When Sr3Lu4O9 (strontium lutetium oxide) [R3] is calculated with HSE06 hybrid DFT, the theoretical smallest direct gap is 4.992 eV.
We ran SCAN0 on SrNiO3 (strontium nickel oxide) [P63mc] and found that its theoretical smallest direct gap is 4.285 eV.
When Ba3SnF2 [Cmcm] (at 1 GPa) is calculated with optPBE-vdW, the theoretical smallest direct gap is 0.956 eV.
We ran evGW0@r²SCAN on C3HClTe3 [P21/c] and found that its theoretical smallest direct gap is 2.046 eV.
We ran PBEsol+D3(BJ) on Sn2GaAlBa2H2 [P3m1] (+2.25% axial strain along [0001] at fixed cross-section) and found that its theoretical smallest direct gap is 0.375 eV.
We ran revPBE0 on Pb2HfO4 (lead hafnium oxide) [I4/mmm] (at p = 15 GPa) and found that its theoretical smallest direct gap is 3.434 eV.
We ran r2SCAN meta-GGA on C6H6Se4 [P21] (at p = 1.5 GPa) and found that its theoretical smallest direct gap is 0.909 eV.
When As2S3 [P21/m] (on the lattice of Sb2S3) is calculated with DFT-LDA, the theoretical smallest direct gap is 0.750 eV. Experiment gives unstrained As2S3 (phase not stated) a smallest direct gap of 2.9 eV (single crystal, optical absorption and reflectivity).
When CaCu2O2 (calcium copper oxide) [I41/amd] is calculated with GGA-PBEsol, the theoretical smallest direct gap is 1.367 eV.
We ran r²SCANh on ScGaB2N4 [I-4m2] and found that its theoretical smallest direct gap is 1.915 eV.
We ran HSE06 hybrid DFT on Pb3SnHgSe5 (lead tin mercury selenide) [R3m] and found that its theoretical smallest direct gap is 0.667 eV.
When CsAuS2 [Cmcm] is calculated with TPSS, the theoretical smallest direct gap is 1.573 eV.
When CO2 [C2221] is calculated with HSE06 hybrid DFT, the theoretical smallest direct gap is 9.268 eV.
We ran HSE06 hybrid DFT on SbRhF6 [R-3] and found that its theoretical smallest direct gap is 3.477 eV.
When ScBiIn2O6 (scandium bismuth indium oxide) [P-6m2] is calculated with HSE06 hybrid DFT, the theoretical smallest direct gap is 3.359 eV.
When AgAsF4 [Pmn21] (on the lattice of AgSbF4) is calculated with r2SCAN meta-GGA, the theoretical smallest direct gap is 2.389 eV.